Simulation summary

With r²SCAN, we obtain for W2Co3Ni3(10-10) surface (space group R32) (3.9 Å thick film) an average nearest-neighbor distance of 2.378 Å, a film thickness (nucleus to nucleus) of 2.813 Å and a min. internuclear distance of 2.351 Å.

Calculations on Ca6Mg2N(111) surface (space group Fm-3m) (11.8 Å thick film) with r²SCAN yield an average nearest-neighbor distance of 2.682 Å, a film thickness (nucleus to nucleus) of 8.689 Å and a min. internuclear distance of 2.380 Å.